| Crystal | Case | Method | Remark | Result |
|---|---|---|---|---|
| α-cristobalite SiO2(101) surface with 4.9 single silanol groups per nm² | band of the antisymmetric C-H stretch of CH3 bonded to N (the higher in wavenumber of 2 such; one mode per cell) at the reacting site after the step O-Hf(C5H5)(NMe2)2* → O-HfH(C5H5)(NMe2)* + MeN=CH2 (earlier: HfCp(NMe2)3 binds at O-H and loses NMe2 as HNMe2), cell area 1.6 nm² | DFT (PBEsol) | not checked against measurements; the product may have lower forms; rough, from few k-points | IIR per cell (in-plane, x + y) 9.3 km/mol |
| clean Si(111)-2×2 with adatoms | band of the rock of SiH2 bonded to Cl and Si (mixed with the motion of the slab's own bonds; one mode per cell) at the reacting site after the step SiH2Cl2(g) → SiH2Cl* + Cl* (at an adatom and the nearest rest atom (bare Si and bare Si)), cell area 1.5 nm² | r2SCAN+rVV10 | not checked against measurements; this method's intensities are noisy on Si and Ge, and weak ones by twofold or more; the product may have lower forms | surface-normal component of the infrared intensity per cell 0.1 km/mol |
| (0001)-oriented β-Si3N4 with 6.0 NH2 and 6.0 NH surface species per nm² | band of the bend of NH bonded to Mo and N (mixed with the rock of NH2 bonded to N; the higher in wavenumber of 2 such; one mode per cell) at the reacting site after the step N-MoF5* + N2H4 → N-MoF4(NHNH2)* + HF (earlier: MoF6 binds at N-H and loses F as HF; one surface proton had also moved), cell area 1.5 nm² | DFT (PBEsol) | not checked against measurements; the product may have lower forms; rough, from few k-points | IIR per cell (in-plane, x + y) 0.6 km/mol |
| H/Ge(111) | band of the Ge-H stretch of GeH bonded to three Ge (one mode per cell) at the reacting site before the step AsH3(g) + H* → AsH2* + H2(g) (at a surface Ge atom), cell area 1.2 nm² | r2SCAN+rVV10 | not checked against measurements; this method's intensities are noisy on Si and Ge, and weak ones by twofold or more | surface-normal component of the infrared intensity per cell 27 km/mol |
| hydroxylated wurtzite ZnO(0001) (5.6 bridging OH/nm²) | band of the bend of OH bonded to three Zn (mixed with the bend of OH bonded to Mo and Zn; the lower in wavenumber of 2 such; one mode per cell) at the reacting site after the step O-H* + MoO2Cl2 → O-MoO2Cl* + HCl, cell area 1.1 nm² | r2SCAN+rVV10 | not checked against measurements; the slab has an unscreened polarization field; the product may have lower forms | surface-normal component of the infrared intensity per cell 2.6 km/mol |
| pristine Ru(0001) | band of the scissor of CH2 bonded to C and S (one mode per cell) at the reacting site after the step EtSH → SEt* + H* (EtSH dissociates at a bond to H), cell area 1.0 nm² | rev-vdW-DF2 | not checked against measurements; the product may have lower forms | surface-normal component of the infrared intensity per cell 0.7 km/mol |
| hydroxylated monoclinic HfO2(-111), with 2.3 terminal OH and 2.3 bridging OH per nm² | band of the Si-O stretch of O bonded to two Hf and Si (mixed with the skeletal bend at Si bonded to three C and O; one mode per cell) at the reacting site after the step O-H* + SiMe3(NMe2) → O-SiMe3* + HNMe2, 1.3 nm² cell | DFT (PBEsol) | not checked against measurements; the product may have lower forms; rough, from few k-points | IIR per cell (in-plane, x + y) 6.8 km/mol |
| hydroxylated α-Al2O3(0001), with 15.3 bridging OH per nm² | band of the bend of OH bonded to two Al (the highest in wavenumber of 4 such; one mode per cell) at the reacting site after the step O-H* + O-MoF5* → (O)2MoF4* + HF (earlier: MoF6 binds at O-H and loses F as HF), 1.4 nm² cell | DFT (PBEsol) | not checked against measurements; the product may have lower forms | surface-normal component of the infrared intensity per cell 0.2 km/mol |
| bare AlN(10-10) | band of the C-H stretch of CH3 bonded to Al and Si (one mode per cell) at the reacting site after the step SiMe3(NMe2) → SiMe3* + NMe2*, cell area 0.9 nm² | r2SCAN+rVV10 | not checked against measurements; the product may have lower forms | surface-normal component of the infrared intensity per cell 0.2 km/mol |